Calculated properties

- metathesis reaction SnCl4 + Si2H6 → SnHCl3 + SiH3SiH2Cl in the gas phase: r2SCAN-D4//ωB97X-D3(BJ) (remark: not checked against measurements) ΔH_r(T = 298 K) -14.9 kJ/mol
- homogeneous gas reaction MoOCl3 + SiH4 → MoH(SiH3O)Cl3 (addition route): PBE0-D3(BJ)//ωB97X-D3(BJ) (remark: not checked against measurements) ΔH_r(T = 298 K) -33.1 kJ/mol
- metathesis reaction ZrF4 + AlCl3 → ZrClF3 + AlCl2F in the gas phase: ωB97M-V//ωB97X-D3(BJ) (remark: not checked against measurements) ΔH_r(T = 298 K) 0.1 kJ/mol, reaction Gibbs free energy (T = 100 °C, p = 1 bar) -7.4 kJ/mol, reaction Gibbs free energy (T = 200 °C, p = 1 bar) -9.4 kJ/mol, reaction Gibbs free energy (T = 300 °C, p = 1 bar) -11.3 kJ/mol, reaction Gibbs free energy (T = 400 °C, p = 1 bar) -13.2 kJ/mol
- gas-phase reaction SiH3Me + HF → SiH2MeF + H2: ωB97M-V//PBE0-D3(BJ) 298 K reaction enthalpy -123.5 kJ/mol, Gibbs free energy of reaction at 298 K and 1 bar -120 kJ/mol, Gibbs free energy of reaction at 500 K and 1 bar -118 kJ/mol, Gibbs free energy of reaction at 700 K and 1 bar -116 kJ/mol
- gas-phase reaction SbEt3 → SbHEt2 + C2H4: ωB97M(2)//PBE0-D3(BJ) (remark: not checked against measurements) 298 K reaction enthalpy 110.9 kJ/mol
- the gas-phase ligand exchange PtCl2(CO)2 + AlH(CH3)2 → PtHCl(CO)2 + Al(CH3)2Cl: ωB97M-V//ωB97X-D3(BJ) (remark: not checked against measurements) ΔH_r(T = 298 K) -154.3 kJ/mol, reaction Gibbs free energy (T = 100 °C, p = 1 bar) -159.5 kJ/mol, reaction Gibbs free energy (T = 200 °C, p = 1 bar) -160.9 kJ/mol, reaction Gibbs free energy (T = 300 °C, p = 1 bar) -162.2 kJ/mol, reaction Gibbs free energy (T = 400 °C, p = 1 bar) -163.5 kJ/mol
- gas-phase reaction Co(iPr-amd)2 + HF → CoF(iPr-amd) + HiPr-amd, iPr-amd: N,N'-diisopropylacetamidinato: PBE0-D3(BJ) (remark: not checked against measurements) 298 K reaction enthalpy 27.9 kJ/mol, reaction entropy ΔS_r (298 K, 1 bar) 66 J/(mol K)
- gas-phase reaction SiHCl3 + H2O → SiHCl2(OH) + HCl: ωB97M-V//PBE0-D3(BJ) 298 K reaction enthalpy -17.9 kJ/mol, Gibbs free energy of reaction at 298 K and 1 bar -19 kJ/mol, Gibbs free energy of reaction at 500 K and 1 bar -21 kJ/mol, Gibbs free energy of reaction at 700 K and 1 bar -22 kJ/mol
- gas-phase reaction Al(dmap)I2 → Al(CH3NCH2CH(CH3)O)I2 + CH3, dmap: 1-dimethylamino-2-propoxide: r2SCAN-D4//PBE0-D3(BJ) (remark: not checked against measurements) ΔH_r(T = 298 K) 277.5 kJ/mol
- the gas-phase protolysis Cu(acac)2 + HCl → Cu(acac)Cl + Hacac, Hacac: acetylacetone (enol), acac: acetylacetonate: ωB97M-V//ωB97X-D3(BJ) (remark: this method missed its lab check on transition metals' reaction enthalpies) ΔH_r(T = 298 K) 17.8 kJ/mol, reaction Gibbs free energy (T = 100 °C, p = 1 bar) -2.5 kJ/mol, reaction Gibbs free energy (T = 200 °C, p = 1 bar) -8.0 kJ/mol, reaction Gibbs free energy (T = 300 °C, p = 1 bar) -13.4 kJ/mol, reaction Gibbs free energy (T = 400 °C, p = 1 bar) -18.7 kJ/mol
- formation of Ga(CH2)(CH3)2 and H2 from Ga(CH3)3 and a free H atom via gas-phase abstraction: CCSD(T)//ωB97X-D3(BJ) ΔH_r(T = 298 K) -21.3 kJ/mol
- gas-phase reaction VI4 + H2O → VI3(OH) + HI: ωB97M-V//PBE0-D3(BJ) in PySCF (remark: not checked against measurements) 298 K reaction enthalpy 0.8 kJ/mol